First-principles data

According to r²SCAN with HSE06 band edges, the point defect Gd_Ca in calcium tungstate (space group I4₁/a) (remark: further charges may be stable) has a number of unpaired non-4f electrons (q = +1) of 0.00 and a number of unpaired non-4f electrons (q = 0) of 1.
At the r²SCAN+rVV10 with HSE06 band edges level, the point defect Tb_Rb in RbTi₂Br₉ (rubidium titanium bromide) (space group P2/c) (remark: further charges may be stable) shows a number of unpaired non-4f electrons (q = +2) of 0.00, a number of unpaired non-4f electrons (q = +1) of 1 and a number of unpaired non-4f electrons (q = 0) of 0.00.
At the r²SCAN with HSE06 band edges level, a Sm antisite on the Pb site in Pb₂SmAl₃O₈ (space group Pn3̄m) (remark: further charges may be stable; The perfect crystal gains by a distortion that a defect or a carrier set off in another calculation, so it is probably unstable at 0 K, and these numbers are for the undistorted form) shows a number of unpaired non-4f electrons (q = +1) of 0.00 and a number of unpaired non-4f electrons (q = 0) of 1.
According to r²SCAN with HSE06 band edges, the point defect Er_Sr in SrCu₂O₄ (strontium copper oxide) (space group I4₁/a) (remark: further charges may be stable) has a number of unpaired non-4f electrons (q = +1) of 0.00 and a number of unpaired non-4f electrons (q = 0) of 1.